- a-InGaZnO4 at a low density of 5.53 g/cm³, O atom (neighbours Ga at 1.90 Å (which has 4 O), Zn at 1.95 Å (5 O), In at 2.07 Å (4 O); 2.65 Å from the defect) at an O vacancy holding one H (charge +1; as H on metal; the missing O was bonded to 4 In; nearest metals In at 2.2 Å, In at 2.3 Å, In at 2.5 Å, In at 2.5 Å and Ga at 3.5 Å): DFT (r2SCAN) (remark: such values missed their lab check; a learned potential made the glass) ¹⁷O quadrupolar coupling constant C_Q 4.36 MHz, electric field gradient asymmetry parameter 0.45